At the r2SCAN with HSE06's shift level, amorphous As16Se52Te32 (remark: a learned potential made the glass) shows a refractive index n at λ = 1550 nm of 3.648.
At the r2SCAN with HSE06's shift level, amorphous Hf-Lu-O-N (cation ratio Hf:Lu = 92:8, N/(N+O) = 0.5) (remark: a learned potential made the glass) shows a calculated Tauc gap of 3.25 eV and a refractive index n at λ = 633 nm of 2.473.
At the r2SCAN+rVV10 level, amorphous Si60B30P10 oxide (remark: a learned potential made the glass) shows a density of 2.194 g/cm^3, a modulus of elasticity of 46.6 GPa, an average cation CN of 3.72, an avg. bond length of 1.549 Å and a formation energy per atom (E_form) of -2.77 eV atom⁻¹.
At the r2SCAN+rVV10 level, amorphous Ta63Al25W7Zr5 oxide (remark: a learned potential made the glass) shows a density of 6.680 g/cm^3, a modulus of elasticity of 90.8 GPa, an average cation CN of 5.44, an avg. bond length of 1.936 Å and a formation energy per atom (E_form) of -3.01 eV atom⁻¹.
At the r2SCAN+rVV10 level, amorphous silicon-carbon-nitrogen (9 at.% Si, 85 at.% C and 6 at.% N, ρ = 3.176 g/cm³) (remark: a learned potential made the glass) shows a modulus of elasticity of 567 GPa, an average atomic coordination of 3.65, an avg. bond length of 1.575 Å, a formation energy per atom (E_form) of 0.520 eV atom⁻¹ and a pressure P of 13 GPa.
According to r2SCAN with HSE06's shift, amorphous Si0.345C0.397N0.259:H (42 at.% H, ρ = 2.481 g/cm³) (remark: a learned potential made the glass; this method failed a lab check: refractive index) has a refractive index n at λ = 633 nm of 2.099.
At the r2SCAN meta-GGA level, amorphous Si0.54B0.31P0.15Ox (remark: a learned potential made the glass) shows a static relative permittivity of 3.84.
According to r2SCAN meta-GGA, amorphous SiBOx (Si:B = 76:24) (remark: a learned potential made the glass) has a static relative permittivity of 3.74.
At the r2SCAN meta-GGA level, amorphous Si48Al32B20 oxide (remark: a learned potential made the glass) shows a static relative permittivity of 4.48.
At the r2SCAN+rVV10 level, amorphous Sb38Ga9Te53 (remark: a learned potential made the glass) shows a density of 5.765 g/cm^3, a modulus of elasticity of 22.6 GPa, an average atomic coordination of 2.76, an avg. bond length of 2.826 Å and a formation energy per atom (E_form) of -0.0523 eV atom⁻¹.
At the HSE06 hybrid DFT level, amorphous Si0.55Y0.36Al0.09Ox (remark: a learned potential made the glass) shows a calculated energy gap including band tails of 5.84 eV.
At the r2SCAN with HSE06's shift level, amorphous Si–As–Te–Se (8 at.% Si, 27 at.% As, 40 at.% Te and 25 at.% Se) (remark: a learned potential made the glass) shows a refractive index n at λ = 1550 nm of 3.528.
According to r2SCAN meta-GGA, amorphous Si0.59Al0.29Sr0.12Ox (remark: a learned potential made the glass) has a formation energy per atom (ΔEf) of -3.043 eV atom⁻¹.
According to r2SCAN+rVV10, amorphous B–C (15 at.% B and 85 at.% C, ρ = 3.274 g/cm³) (remark: a learned potential made the glass) has a modulus of elasticity of 771 GPa, an average atomic coordination of 3.93, an avg. bond length of 1.541 Å, a formation energy per atom (E_form) of 0.573 eV atom⁻¹ and a pressure P of 26 GPa.
According to r2SCAN+rVV10, amorphous C95B5 at 2.369 g/cm³ (remark: a learned potential made the glass) has a modulus of elasticity of 334 GPa, an average atomic coordination of 3.17, an avg. bond length of 1.460 Å, a formation energy per atom (E_form) of 0.571 eV atom⁻¹ and a pressure P of -0.38 GPa.
At the r2SCAN+rVV10 level, amorphous germanium-antimony-selenium-sulfur (20 at.% Ge, 20 at.% Sb, 10 at.% Se and 50 at.% S) (remark: a learned potential made the glass) shows a density of 3.749 g/cm^3, a modulus of elasticity of 19.2 GPa, an average atomic coordination of 2.61, an avg. bond length of 2.392 Å and a formation energy per atom (E_form) of -0.222 eV atom⁻¹.
At the r2SCAN+rVV10 level, amorphous Zn0.38In0.32Si0.3Ox (remark: a learned potential made the glass) shows a density of 4.894 g/cm^3, a modulus of elasticity of 85.0 GPa, an average cation CN of 4.57, an avg. bond length of 1.952 Å and a formation energy per atom (E_form) of -2.14 eV atom⁻¹.
According to r2SCAN+rVV10, amorphous Si54C46 at 2.253 g/cm³ (remark: a learned potential made the glass) has a modulus of elasticity of 160 GPa, an avg. bond length of 1.961 Å, a formation energy per atom (E_form) of 0.357 eV atom⁻¹ and a pressure P of -7.9 GPa.
According to r2SCAN with HSE06's shift, amorphous Zn0.31Si0.29In0.2W0.2Ox (remark: a learned potential made the glass) has a calculated Tauc gap of 4.29 eV and a refractive index n at λ = 633 nm of 1.795.
At the r2SCAN with HSE06's shift level, amorphous silicon-boron-carbon-nitrogen (26 at.% Si, 20 at.% B, 45 at.% C and 9 at.% N, ρ = 2.850 g/cm³) (remark: a learned potential made the glass; this method failed a lab check: refractive index) shows a refractive index n at λ = 633 nm of 2.968.
At the r2SCAN meta-GGA level, amorphous H50B20N18C12 at 2.376 g/cm³ (remark: a learned potential made the glass) shows a static relative permittivity of 6.06.
At the r2SCAN with HSE06's shift level, amorphous Ge–Sb–Te–Se (14 at.% Ge, 20 at.% Sb, 16 at.% Te and 50 at.% Se) (remark: a learned potential made the glass; this method failed a lab check: Tauc gap, between like materials) shows a calculated Tauc gap of 1.30 eV.
At the r2SCAN meta-GGA level, amorphous Si0.57K0.3P0.13Ox (remark: a learned potential made the glass) shows a static relative permittivity of 5.23.
At the r2SCAN meta-GGA level, amorphous Sn64In36 oxide (remark: a learned potential made the glass) shows a static relative permittivity of 14.8.
At the r2SCAN+rVV10 level, amorphous Ge–As–Se–S (16 at.% Ge, 5 at.% As, 16 at.% Se and 63 at.% S) (remark: a learned potential made the glass) shows a density of 2.841 g/cm^3, a modulus of elasticity of 12.0 GPa, an average atomic coordination of 2.37, an avg. bond length of 2.223 Å and a formation energy per atom (E_form) of -0.109 eV atom⁻¹.
At the r2SCAN with HSE06's shift level, amorphous silicon-tellurium (20 at.% Si and 80 at.% Te) (remark: a learned potential made the glass) shows a refractive index n at λ = 1550 nm of 3.607.
According to r2SCAN+rVV10, amorphous Sb60As10S21Te9 (remark: a learned potential made the glass) has a density of 5.507 g/cm^3, a modulus of elasticity of 29.5 GPa, an average atomic coordination of 2.83, an avg. bond length of 2.746 Å and a formation energy per atom (E_form) of 0.00981 eV atom⁻¹.
According to r2SCAN meta-GGA, amorphous Si0.57Ge0.19Al0.12Zr0.12Ox (remark: a learned potential made the glass) has a static relative permittivity of 5.45.
According to r2SCAN meta-GGA, amorphous germanium-selenium (50 at.% Ge and 50 at.% Se) (remark: a learned potential made the glass) has a static relative permittivity of 20.0.
According to r2SCAN with HSE06's shift, amorphous Ge–Te–Se (18 at.% Ge, 69 at.% Te and 13 at.% Se) (remark: a learned potential made the glass; this method failed a lab check: Tauc gap, between like materials) has a calculated Tauc gap of 0.769 eV.
According to r2SCAN meta-GGA, amorphous Si0.63Ca0.14Zn0.12B0.11Ox (remark: a learned potential made the glass) has a static relative permittivity of 5.85.
At the r2SCAN with HSE06's shift level, amorphous Si52K30B10P8 oxide (remark: a learned potential made the glass) shows a calculated Tauc gap of 6.58 eV and a refractive index n at λ = 633 nm of 1.478.